wz-GaN:Ca,Zr with 16.7% Ca and 16.7% Zr as percentages of all cation sites, (0001) film, 0% epitaxial strain, one Ga32Ca8Zr8N48 SQS supercell by DFT-PBEsol (remark: not checked against measurements) => a-axis lattice constant 3.356 Å, c-axis length 5.292 Å